Crystal  Symmetry  Method  net spin moment [μB/atom]
beta-B2O3  -  r2SCAN  0.00
SrSn2Se5  C2/c, monoclinic  r2SCAN  0.00